Computed values

With RPBE, we obtain for TiSiC<sub>2</sub> (space group P3m1, trigonal) (-0.75% biaxial strain in the (0001) plane) a direction-averaged hole mass m<sub>h</sub> (harmonic mean) of 0.339 mₑ.
Calculations on Pb3HfSn2O9 (space group Cmmm) (at 6 GPa) with PBEsol yield a direction-averaged hole mass m<sub>h</sub> (harmonic mean) of 0.542 mₑ.